{"compound": "Cd2UWO8", "space_group": "Cmmm, orthorhombic", "method": "DFT (r2SCAN)", "effective electron mass in the b direction [m_e]": 23, "m_e* along a [m_e]": 41}
{"compound": "Cs4InAsCl12", "space_group": "P4/mmm, tetragonal", "method": "r²SCAN+rVV10", "effective mass of electrons in the (001) plane [m_e]": 1.4, "electron effective mass m_e* along the c direction [m_e]": 2.0}
{"compound": "SrP2O6", "space_group": "C2/c", "method": "DFT (r2SCAN)", "electron effective mass m_e* along the c direction [m_e]": 0.49, "effective electron mass in the b direction [m_e]": 0.51, "effective mass of electrons normal to the (100) plane [m_e]": 0.55}
{"compound": "C4H3CuI2N2", "space_group": "P21/c, monoclinic", "method": "r²SCAN+rVV10", "electron mass 4° off the c-axis [m_e]": 1.6, "effective electron mass in the b direction [m_e]": 6.3, "m_n* at 4° to the bc-plane normal [m_e]": 9.6}
{"compound": "MgNi4O8", "space_group": "R-3m, rhombohedral", "method": "r²SCAN+U", "effective mass of electrons in the (001) plane [m_e]": 1.4, "electron effective mass m_e* along the c direction [m_e]": 1.7}
{"compound": "Ba5Sb3F", "space_group": "I4/mcm", "method": "r²SCAN+rVV10", "effective mass of electrons in the (001) plane [m_e]": 0.31, "electron effective mass m_e* along the c direction [m_e]": 0.77}
{"compound": "Y2MgF8", "space_group": "C2/m", "method": "DFT (r2SCAN)", "electron mass 2° off the c-axis [m_e]": 0.66, "m_n* at 2° to the bc-plane normal [m_e]": 0.80, "effective electron mass in the b direction [m_e]": 1.2}
{"compound": "Rb2MnVS4", "space_group": "Fddd", "method": "r²SCAN+rVV10", "m_e* along a [m_e]": 1.0, "electron effective mass m_e* along the c direction [m_e]": 40}
{"compound": "Rb2AgCdF6", "space_group": "I4/mmm", "method": "DFT (r2SCAN)", "effective mass of electrons in the (001) plane [m_e]": 2.0}
{"compound": "NaFePO4", "space_group": "Pnma, orthorhombic", "method": "r²SCAN+U", "effective electron mass in the b direction [m_e]": 4.9, "electron effective mass m_e* along the c direction [m_e]": 25, "m_e* along a [m_e]": 28}
{"compound": "CuCoIrO6", "space_group": "P31c, trigonal", "method": "r²SCAN+U", "effective mass of electrons in the (001) plane [m_e]": 2.9, "electron effective mass m_e* along the c direction [m_e]": 9.2}
{"compound": "Na2CoCl4", "space_group": "Pnma, orthorhombic", "method": "r²SCAN+U", "electron effective mass m_e* along the c direction [m_e]": 5.3}
{"compound": "NpPuO5", "space_group": "C2/c, monoclinic", "method": "DFT (r2SCAN)", "electron effective mass m_e* along the c direction [m_e]": 3.2, "effective electron mass in the b direction [m_e]": 10, "effective mass of electrons normal to the (100) plane [m_e]": 28}
{"compound": "monoclinic Bi2Te2O5(TeO3)2", "method": "DFT (r2SCAN)", "electron m* at 2° relative to the a axis [m_e]": 0.81, "effective electron mass in the b direction [m_e]": 2.1, "electron mass 2° off the ab-plane normal [m_e]": 5.8}
{"compound": "BiO2", "space_group": "Pnna", "method": "DFT (r2SCAN)", "m_e* along a [m_e]": 0.54, "electron effective mass m_e* along the c direction [m_e]": 1.9, "effective electron mass in the b direction [m_e]": 2.5}
{"compound": "RaMgBiH", "space_group": "P3m1, trigonal", "method": "r²SCAN+rVV10", "effective mass of electrons in the (001) plane [m_e]": 0.19, "electron effective mass m_e* along the c direction [m_e]": 0.77}
{"compound": "LiUCl4", "space_group": "I41/a, tetragonal", "method": "r²SCAN+U", "effective mass of electrons in the (001) plane [m_e]": 36, "electron effective mass m_e* along the c direction [m_e]": 17}
{"compound": "CsYZnTe2Se", "space_group": "Cmcm", "method": "r²SCAN+rVV10", "m_e* along a [m_e]": 0.26, "electron effective mass m_e* along the c direction [m_e]": 0.73, "effective electron mass in the b direction [m_e]": 2.1}
{"compound": "KNaGdNbO5", "space_group": "P4/nmm, tetragonal", "method": "DFT (r2SCAN)", "effective mass of electrons in the (001) plane [m_e]": 0.78, "electron effective mass m_e* along the c direction [m_e]": 1.1}
{"compound": "CsUTe2Cl", "space_group": "P21/m, monoclinic", "method": "r²SCAN+rVV10", "effective electron mass in the b direction [m_e]": 2.9, "effective electron mass m*_e (∥ [101]) [m_e]": 31}
{"compound": "AgAsSe2", "space_group": "P3m1, trigonal", "method": "r²SCAN+rVV10", "effective mass of electrons in the (001) plane [m_e]": 0.12, "electron effective mass m_e* along the c direction [m_e]": 0.76}
{"compound": "Rb2Au2SeS", "space_group": "Amm2", "method": "r²SCAN+rVV10", "m_e* along a [m_e]": 0.27, "electron effective mass m_e* along the c direction [m_e]": 0.41, "effective electron mass in the b direction [m_e]": 1.0}
{"compound": "NpCl2F2", "space_group": "P-1, triclinic", "method": "r²SCAN+rVV10", "effective mass of electrons at an angle of 19° to [110] [m_e]": 43, "electron m* at 18° relative to the a axis [m_e]": 46}
{"compound": "Rb3Fe2H9", "space_group": "P63/mmc, hexagonal", "method": "DFT (r2SCAN)", "electron effective mass m_e* along the c direction [m_e]": 39}